Simulation summary

Q: What does PET-OMAD-S (machine-learned potential) give for InGaN2 (P-4m2, No. 115)?
A: The volume is 13 Å³ per atom.